Calculated properties

- clean tungsten (110) surface, 3-hexyne adsorbed, 1.13 nm² of surface per supercell: transition-state theory on optB88-vdW//r2SCAN+rVV10 (remark: not checked against measurements) Arrhenius activation energy of molecular desorption (250 °C) 4.28 eV, log10 of the rate constant of molecular desorption in s⁻¹ (150 °C) -31.9, log10 of the rate constant of molecular desorption in s⁻¹ (250 °C) -22.2, log10 of the rate constant of molecular desorption in s⁻¹ (350 °C) -15.6, log10 of the rate constant of molecular desorption in s⁻¹ (450 °C) -10.8
- amorphous HfO2 with 6.7 OH per nm², ZrCl4 adsorbed, 1.19 nm² cell: transition-state theory on ωB97M-V//r2SCAN+rVV10 (remark: not checked against measurements; includes a surface proton's move; one patch of a glass that a learned potential made) Arrhenius activation energy of molecular desorption (250 °C) 2.73 eV, log10 of the rate constant of molecular desorption in s⁻¹ (150 °C) -13.6, log10 of the rate constant of molecular desorption in s⁻¹ (250 °C) -7.4, log10 of the rate constant of molecular desorption in s⁻¹ (350 °C) -3.2, log10 of the rate constant of molecular desorption in s⁻¹ (450 °C) -0.2
- bare Ru(0001), tricarbonyl(1,3-cyclohexadiene)ruthenium adsorbed on a full inhibitor layer of aniline (bound by aniline → C6H6N* + ½ H2; 1.9 per nm²), 1.57 nm² cell: transition-state theory on r2SCAN+rVV10 (remark: not checked against measurements; with estimated vibrations) Arrhenius activation energy of molecular desorption (250 °C) 0.81 eV, log10 of the prefactor of molecular desorption in s⁻¹ (250 °C) 18.1, log10 of the rate constant of molecular desorption in s⁻¹ (150 °C) 8.4, log10 of the rate constant of molecular desorption in s⁻¹ (250 °C) 10.3, log10 of the rate constant of molecular desorption in s⁻¹ (350 °C) 11.5
- methylated amorphous SiO2 (a model of SiOCH), with 2.8 Si-CH3 and 1.4 OH per nm², tris(dimethylamino)silane adsorbed, 1.45 nm² cell: transition-state theory on ωB97M-V//r2SCAN+rVV10 (remark: not checked against measurements; one patch of a glass that a learned potential made; the slab may have a lower form) Arrhenius activation energy of molecular desorption (250 °C) 0.77 eV, log10 of the rate constant of molecular desorption in s⁻¹ (150 °C) 9.3, log10 of the rate constant of molecular desorption in s⁻¹ (250 °C) 11.1, log10 of the rate constant of molecular desorption in s⁻¹ (350 °C) 12.3, log10 of the rate constant of molecular desorption in s⁻¹ (450 °C) 13.1
- amorphous Ta2O5 with 4.7 OH/nm², H2 adsorbed on a full inhibitor layer of butylphosphonic acid (bound by BuPO3H2 + OH* → PC4H10O3* + H2O; 4.7 per nm²), 1.27 nm² of surface per supercell: transition-state theory on rev-vdW-DF2//r2SCAN+rVV10 (remark: r2SCAN+rVV10 missed its lab check on layers' densities and losses; one patch of a glass that a learned potential made; the reference surface relaxed to a lower form; the slab has a lower form) Arrhenius activation energy of molecular desorption (250 °C) 0.05 eV, log10 of the rate constant of molecular desorption in s⁻¹ (150 °C) 12.8, log10 of the rate constant of molecular desorption in s⁻¹ (250 °C) 12.9, log10 of the rate constant of molecular desorption in s⁻¹ (350 °C) 13.0, log10 of the rate constant of molecular desorption in s⁻¹ (450 °C) 13.0
- amorphous TiO2 with 4.1 OH/nm², (1,3-cyclohexadiene)(p-cymene)ruthenium adsorbed, 1.46 nm² of surface per supercell: transition-state theory on rev-vdW-DF2//r2SCAN+rVV10 (remark: not checked against measurements; one patch of a glass that a learned potential made) Arrhenius activation energy of molecular desorption (250 °C) 1.00 eV, log10 of the rate constant of molecular desorption in s⁻¹ (150 °C) 6.6, log10 of the rate constant of molecular desorption in s⁻¹ (250 °C) 9.0, log10 of the rate constant of molecular desorption in s⁻¹ (350 °C) 10.5, log10 of the rate constant of molecular desorption in s⁻¹ (450 °C) 11.6
- a-Si3N4 with 4.3 NH2/nm² and 4.3 NH/nm², WOCl4 adsorbed, 1.16 nm² of surface per supercell: transition-state theory on HSE06-D3(BJ)//r2SCAN+rVV10 (remark: not checked against measurements; includes a surface proton's move; one patch of a glass that a learned potential made; the slab has a lower form) Arrhenius activation energy of molecular desorption (250 °C) 2.19 eV, log10 of the rate constant of molecular desorption in s⁻¹ (150 °C) -7.6, log10 of the rate constant of molecular desorption in s⁻¹ (250 °C) -2.6, log10 of the rate constant of molecular desorption in s⁻¹ (350 °C) 0.8, log10 of the rate constant of molecular desorption in s⁻¹ (450 °C) 3.2
- amorphous Al2O3 with 7.2 OH/nm², benzotriazole adsorbed, 1.11 nm² of surface per supercell: transition-state theory on rev-vdW-DF2//r2SCAN+rVV10 (remark: not checked against measurements; includes a surface proton's move; one patch of a glass that a learned potential made; the slab has a lower form) Arrhenius activation energy of molecular desorption (250 °C) 1.30 eV, log10 of the rate constant of molecular desorption in s⁻¹ (150 °C) 2.9, log10 of the rate constant of molecular desorption in s⁻¹ (250 °C) 5.8, log10 of the rate constant of molecular desorption in s⁻¹ (350 °C) 7.8, log10 of the rate constant of molecular desorption in s⁻¹ (450 °C) 9.3
- bare Cu(111), isopropoxodimethylaluminium adsorbed on a full inhibitor layer of butanethiol (bound by BuSH → C4H9S* + ½ H2; 6.1 per nm²), less one molecule per cell,, 1.48 nm² cell: transition-state theory on optB88-vdW//r2SCAN+rVV10 (remark: not checked against measurements; the inhibitors move aside, over an unknown barrier; with estimated vibrations) Arrhenius activation energy of molecular desorption (250 °C) 0.94 eV, log10 of the rate constant of molecular desorption in s⁻¹ (150 °C) 7.6, log10 of the rate constant of molecular desorption in s⁻¹ (250 °C) 9.7, log10 of the rate constant of molecular desorption in s⁻¹ (350 °C) 11.2
- clean molybdenum (110) surface, MoO2Cl2 adsorbed on a full inhibitor layer of butyl(dimethylamino)dimethylsilane (bound by SiMe2(nBu)(NMe2) → SiC8H20N* + ½ H2; 2.0 per nm²), less one molecule per cell,, 1.54 nm² of surface per supercell: transition-state theory on optB88-vdW//r2SCAN+rVV10 (remark: not checked against measurements; with estimated vibrations) Arrhenius activation energy of molecular desorption (400 °C) 4.56 eV, log10 of the rate constant of molecular desorption in s⁻¹ (250 °C) -25.8, log10 of the rate constant of molecular desorption in s⁻¹ (400 °C) -16.0, log10 of the rate constant of molecular desorption in s⁻¹ (550 °C) -9.8
- clean TiN (100) facet, bis(ethylcyclopentadienyl)ruthenium adsorbed on a full inhibitor layer of aniline (bound by aniline → C6H6N* + ½ H2; 4.5 per nm²), less one molecule per cell,, 1.78 nm² of surface per supercell: transition-state theory on rev-vdW-DF2//r2SCAN+rVV10 (remark: not checked against measurements; its electronic state is in doubt; with estimated vibrations) Arrhenius activation energy of molecular desorption (250 °C) 0.63 eV, log10 of the rate constant of molecular desorption in s⁻¹ (150 °C) 10.7, log10 of the rate constant of molecular desorption in s⁻¹ (250 °C) 12.2